[LDA] orthorhombic As₃BiS₆ (space group Pmc2₁) (remark: doubtful: it includes the strain energy of another functional's geometry): excess enthalpy over a mechanical mixture of Pnma As₂S₃ and Pnma Bi₂S₃ = 29.40 meV per atom